Computed values

* MgO8Cl2 (space group P2_1/c), Se substitutional on Cl, sublattice concentration 1/8: r2SCAN+D3(BJ)-ATM (remark: doubtful: the cell isn't fully relaxed) cell spin magnetic moment 1 μB, maximum site-projected spin moment 0.642 μB
* Ga4GeSb2Te (space group I-42m): DFT-HSE06 volume 27.9 Å³/atom
* 1T-titanium disulfide (space group P-3m1), Pt substitutional on Ti, sublattice concentration 1/9: DFT-HSE06 (remark: doubtful: it includes the strain energy of another functional's geometry) substitution energy 3.56 eV
* intermetallic Pd13Tl9 (space group P-3m1), neutral Pd vacancy (site 2 of 4), supercell size: 44 atoms, chemical potential limit: Tl-rich: SevenNet-0 (machine-learned potential) E_form 0.19 eV
* intermetallic Ag4Al3 (space group Cm), (010) facet, 7.4 Å thick film: HISS work function 4.10 eV
* intermetallic MnCoFe3Ni3 (space group I4mm): MEAM (force field) aggregate shear-wave velocity VS 2.792 km s⁻¹, elastic Debye temperature θD 413.6 K
* In2GaAs3 (indium gallium arsenide) (space group Cmc2_1), (100) facet, 12.3 Å thick film: rev-vdW-DF2 IP 4.90 eV
* Y6NiSn2 (space group P-62m): DFT-HSE06 electronic density of states near the Fermi level (within about 0.4 eV) 0.942 states/eV per atom
* In5AlN3As3 (space group P31m): PET-OMAD-S (machine-learned potential) formation energy from the elements 0.02 eV atom⁻¹
* CoCuAl (space group P21/m), (100) surface, 3.8 Å film: DFT-r2SCAN net magnetic moment μ 0.55 μ_B/atom
* V3B2 (space group P4/mbm), Te substituting for B, 1 in 12: OFR2 electronic density of states near the Fermi level (within about 0.4 eV) 0.415 states/eV per atom
* TiCdTeO6 (space group P312), neutral Cu interstitial, supercell of 27 atoms: DFT-HSE06 calculated HOMO-LUMO gap 0.000 eV
* Si4Ge3Sn (space group Pmm2), neutral Ge-on-Sn antisite defect, supercell of 32 atoms: HSE06@PBE calculated maximum bandgap in the neighbourhood of the Fermi energy 0.977 eV, calculated HOMO-LUMO gap 0.977 eV
* intermetallic Mo2WPt6Cu3 (space group Cmmm): DFT-r2SCAN volume 14.3 Å³/atom
* Rb3LuF6 (rubidium lutetium fluoride) (space group C2/m), Cl substitutional on F (3-fold site), sublattice concentration 1/18: DFT-r2SCAN substitution energy 1.83 eV
* CdI2-type titanium ditelluride, Cl substitutional on Te, sublattice concentration 1/18: HSE06+D3(BJ) (remark: doubtful: it includes the strain energy of another functional's geometry) substitution energy -0.78 eV
* Y10Sn3As3 (yttrium tin arsenide) (space group P-62m), neutral As vacancy, supercell of 32 atoms: HISS electronic density of states near the Fermi level (within about 0.4 eV) 0.591 states/eV per atom
* Zn4Cd2S3Se3 (space group Pm): DFT-r2SCAN lattice constant a 6.987 angstrom, b-axis lattice constant 3.987 angstrom, c-axis length 9.891 angstrom
* Sc2MoGa5 (space group I4mm), Y substituting for Sc, 1 in 8: DFT-PBEsol substitution energy 0.25 eV
* GaInB2P4 (space group P1): MACE-MPA-0+D3(BJ) (machine-learned potential) volume 16.1 Å³/atom
* Pt2Hf2Se5Te3 (space group Pm), neutral Pt vacancy (next to 3 Se and 3 Te), 24-atom supercell, referenced to the pure elements: HSE06+D3(BJ) (remark: doubtful: it includes the strain energy of another functional's geometry) E_form 2.74 eV
* Ca2LaTaO6 (calcium lanthanum tantalum oxide) (space group C2/m): SevenNet-0 (machine-learned potential) softest optical mode frequency at q = 0 (negative if unstable) 48.73 cm-1
* Au3NbTe4 (gold niobium telluride) (space group P-43m), As substitutional on Te, sublattice concentration 1/16: DFT-PBEsol (remark: doubtful) substitution energy 0.62 eV
* Rb8K4As3P (space group Imm2): MACE-MPA-0 (machine-learned potential) volume 40.9 Å³/atom